With r2SCAN+rVV10, we obtain for an inhibitor layer of butylamine (bound by BuNH2 + OH* → C4H10N* + H2O) on amorphous Al2O3 with 7.2 OH/nm² (1.11 nm² periodic slab, molecular surface concentration 0.9 nm⁻²) (remark: one patch of a glass that a learned potential made; some protons have moved; the slab has a lower form) a mean length of the N-Al bonds to the surface of 2.11 Å, a mean Bader charge of a molecule's largest adsorbed fragment of 0.02 e and a change in the cell's dipole moment from the uninhibited surface (positive if its positive end points outward) of 0.31 e Å.